| Formula | Theory | Sn-C distance (reacting bond in the first reactant) [Å] | Sn-C Mayer bond order (reacting bond in the first reactant) | Hirshfeld charge on the Sn in the first reactant [e] | Si-H distance (reacting bond in the second reactant) [Å] | Si-H Mayer bond order (reacting bond in the second reactant) | Hirshfeld charge on the Si at the reaction site in the second reactant [e] |
|---|---|---|---|---|---|---|---|
| gas-phase ligand-exchange reaction Sn(CH₃)₄ + Si₂H₆ → SnH(CH₃)₃ + CH₃SiH₂SiH₃ | ωB97X-D3(BJ) | 2.14 | 1.02 | 0.52 | 1.49 | 0.95 | 0.2 |